Relaxed structures from a DFT study of these cases, among others:
- the reaction O(surface) + 2 HF(g) → 2 F(surface) + H2O(g) on initially bare anatase TiO2(001), after replacing 0.8 O per nm² by 2 F each
- the reaction O(surface) + F2(g) → 2 F(surface) + 1/2 O2(g) on initially bare anatase TiO2(001), after replacing 0.8 O per nm² by 2 F each
- the reaction O(surface) + 2 HF(g) → 2 F(surface) + H2O(g) on initially bare anatase TiO2(001), after replacing 1.6 O per nm² by 2 F each
- the reaction O(surface) + F2(g) → 2 F(surface) + 1/2 O2(g) on initially bare anatase TiO2(001), after replacing 1.6 O per nm² by 2 F each
- the removal of one surface atom as TiF4(g) on initially bare anatase TiO2(001), after replacing 1.6 O per nm² by 2 F each
- the reaction O(surface) + 2 HF(g) → 2 F(surface) + H2O(g) on initially bare anatase TiO2(001), after replacing 3.1 O per nm² by 2 F each
- the reaction O(surface) + F2(g) → 2 F(surface) + 1/2 O2(g) on initially bare anatase TiO2(001), after replacing 3.1 O per nm² by 2 F each
- the removal of one surface atom as TiF4(g) on initially bare anatase TiO2(001), after replacing 3.1 O per nm² by 2 F each

They can include metastable forms and reference structures, such as a clean host or a free molecule. Learned potentials proposed many of the starting structures, and made any amorphous part.

The surface at one coverage (F18O63Ti36), relaxed in r2SCAN+rVV10 with the first 54 atoms held:
117
Lattice="11.3252 0 0 0 11.3252 0 0 0 28" pbc="T T F"
O 3.769 2.027 2
O 7.544 2.027 2
O 11.319 2.027 2
O 3.769 5.802 2
O 7.544 5.802 2
O 11.319 5.802 2
O 3.769 9.577 2
O 7.544 9.577 2
O 11.319 9.577 2
Ti 3.769 3.681 2.552
Ti 7.544 3.681 2.552
Ti 11.319 3.681 2.552
Ti 3.769 7.456 2.552
Ti 7.544 7.456 2.552
Ti 11.319 7.456 2.552
Ti 3.769 11.231 2.552
Ti 7.544 11.231 2.552
Ti 11.319 11.231 2.552
O 1.882 0.134 2.915
O 5.657 0.134 2.915
O 9.432 0.134 2.915
O 1.882 3.909 2.915
O 5.657 3.909 2.915
O 9.432 3.909 2.915
O 1.882 7.684 2.915
O 5.657 7.684 2.915
O 9.432 7.684 2.915
O 3.769 3.637 4.476
O 7.544 3.637 4.476
O 11.319 3.637 4.476
O 3.769 7.412 4.476
O 7.544 7.412 4.476
O 11.319 7.412 4.476
O 3.769 11.187 4.476
O 7.544 11.187 4.476
O 11.319 11.187 4.476
Ti 1.881 3.761 4.87
Ti 5.657 3.761 4.87
Ti 9.432 3.761 4.87
Ti 1.881 7.536 4.87
Ti 5.657 7.536 4.87
Ti 9.432 7.536 4.87
Ti 1.881 11.311 4.87
Ti 5.657 11.311 4.87
Ti 9.432 11.311 4.87
O 1.881 1.839 5.289
O 5.657 1.839 5.289
O 9.432 1.839 5.289
O 1.881 5.614 5.289
O 5.657 5.614 5.289
O 9.432 5.614 5.289
O 1.881 9.389 5.289
O 5.657 9.389 5.289
O 9.432 9.389 5.289
O 1.925 3.733 6.86
O 5.656 3.734 6.87
O 9.389 3.735 6.86
O 1.839 7.51 6.86
O 5.7 7.508 6.86
O 9.431 7.51 6.87
O 1.881 11.284 6.87
O 5.614 11.285 6.86
O 9.475 11.284 6.86
Ti 1.742 1.85 7.261
Ti 5.796 1.846 7.26
Ti 9.432 1.848 7.276
Ti 1.882 5.623 7.276
Ti 5.517 5.625 7.26
Ti 9.571 5.621 7.26
Ti 2.021 9.396 7.26
Ti 5.657 9.398 7.276
Ti 9.292 9.4 7.26
F 3.769 1.847 7.514
F 7.544 5.621 7.514
F 11.319 9.397 7.514
O 7.557 1.791 7.62
O 11.306 1.903 7.62
O 0.007 5.565 7.62
O 3.756 5.678 7.62
O 3.782 9.341 7.62
O 7.531 9.453 7.62
O 5.612 1.842 9.207
O 1.926 1.855 9.207
O 5.701 5.63 9.207
O 9.387 5.616 9.207
O 1.837 9.392 9.207
O 9.476 9.405 9.207
O 9.432 1.848 9.264
O 1.881 5.623 9.264
O 5.656 9.398 9.264
F 3.783 3.704 9.46
F 7.529 3.766 9.46
F 7.559 7.479 9.46
F 11.304 7.541 9.46
F 0.008 11.254 9.46
F 3.754 11.316 9.46
Ti 3.77 1.847 9.743
Ti 7.544 5.623 9.743
Ti 11.319 9.398 9.743
Ti 7.551 1.737 9.757
Ti 11.313 1.958 9.757
Ti 0.001 5.512 9.757
Ti 3.763 5.733 9.757
Ti 3.775 9.287 9.757
Ti 7.537 9.508 9.757
O 11.32 3.735 9.886
O 3.769 7.51 9.886
O 7.544 11.285 9.885
F 0.067 1.526 11.452
F 3.769 1.847 11.469
F 7.474 2.167 11.453
F 3.842 5.302 11.452
F 7.544 5.622 11.469
F 11.248 5.942 11.452
F 7.616 9.077 11.452
F 11.319 9.398 11.469
F 3.697 9.718 11.452

The surface at one coverage (F28O58Ti36), relaxed in r2SCAN+rVV10 with the first 54 atoms held:
122
Lattice="11.3252 0 0 0 11.3252 0 0 0 28" pbc="T T F"
O 3.769 2.027 2
O 7.544 2.027 2
O 11.319 2.027 2
O 3.769 5.802 2
O 7.544 5.802 2
O 11.319 5.802 2
O 3.769 9.577 2
O 7.544 9.577 2
O 11.319 9.577 2
Ti 3.769 3.681 2.552
Ti 7.544 3.681 2.552
Ti 11.319 3.681 2.552
Ti 3.769 7.456 2.552
Ti 7.544 7.456 2.552
Ti 11.319 7.456 2.552
Ti 3.769 11.231 2.552
Ti 7.544 11.231 2.552
Ti 11.319 11.231 2.552
O 1.882 0.134 2.915
O 5.657 0.134 2.915
O 9.432 0.134 2.915
O 1.882 3.909 2.915
O 5.657 3.909 2.915
O 9.432 3.909 2.915
O 1.882 7.684 2.915
O 5.657 7.684 2.915
O 9.432 7.684 2.915
O 3.769 3.637 4.476
O 7.544 3.637 4.476
O 11.319 3.637 4.476
O 3.769 7.412 4.476
O 7.544 7.412 4.476
O 11.319 7.412 4.476
O 3.769 11.187 4.476
O 7.544 11.187 4.476
O 11.319 11.187 4.476
Ti 1.881 3.761 4.87
Ti 5.657 3.761 4.87
Ti 9.432 3.761 4.87
Ti 1.881 7.536 4.87
Ti 5.657 7.536 4.87
Ti 9.432 7.536 4.87
Ti 1.881 11.311 4.87
Ti 5.657 11.311 4.87
Ti 9.432 11.311 4.87
O 1.881 1.839 5.289
O 5.657 1.839 5.289
O 9.432 1.839 5.289
O 1.881 5.614 5.289
O 5.657 5.614 5.289
O 9.432 5.614 5.289
O 1.881 9.389 5.289
O 5.657 9.389 5.289
O 9.432 9.389 5.289
O 1.853 3.726 6.858
O 5.644 3.735 6.86
O 9.469 3.727 6.868
O 1.85 7.487 6.866
O 5.669 7.507 6.874
O 9.436 7.5 6.88
O 1.855 11.296 6.872
O 5.676 11.297 6.85
O 9.451 11.309 6.854
F 7.556 1.888 7.142
Ti 2.014 1.842 7.247
Ti 5.539 1.859 7.238
Ti 9.447 1.853 7.202
Ti 2.002 5.616 7.263
Ti 5.656 5.639 7.276
Ti 9.293 5.635 7.286
Ti 1.882 9.388 7.277
Ti 5.671 9.428 7.277
Ti 9.432 9.409 7.278
F 11.308 1.856 7.448
O 3.774 1.82 7.481
O 7.532 5.547 7.637
F 11.31 5.523 7.575
O 3.765 5.59 7.625
O 3.772 9.437 7.649
O 7.55 9.468 7.642
O 11.317 9.454 7.623
F 6.049 1.768 9.098
F 9.151 1.782 9.057
F 1.765 1.894 9.2
O 1.807 5.486 9.234
O 9.469 5.575 9.237
O 5.654 5.564 9.261
F 11.255 7.45 9.316
O 1.886 9.202 9.257
O 5.655 9.498 9.272
O 9.441 9.498 9.268
F 7.575 7.524 9.435
F 3.832 3.63 9.643
F 3.797 7.424 9.571
Ti 3.785 5.383 9.734
Ti 3.756 9.31 9.685
Ti 7.536 9.41 9.713
Ti 11.31 9.37 9.667
Ti 7.534 5.496 9.784
Ti -0.001 5.578 9.842
F 0.377 11.208 9.846
F 3.33 11.264 9.864
F 7.606 0 9.995
O 7.565 3.693 10.011
Ti 7.573 1.969 10.409
F 11.113 3.803 10.355
Ti 1.929 0.872 10.876
F 7.405 5.986 11.448
F 11.181 9.043 11.38
F 7.538 9.143 11.438
F 3.977 9.244 11.418
F 9.096 1.963 11.522
F 3.679 5.611 11.456
F 0.135 6.149 11.463
F 0.369 1.652 11.618
F 6.467 1.819 11.738
F 2.989 1.984 11.664
F 1.898 10.856 11.981
F 9.454 4.429 12.324
Ti 10.593 3.098 12.423
F 0.742 3.909 12.885
F 10.207 2.305 13.915
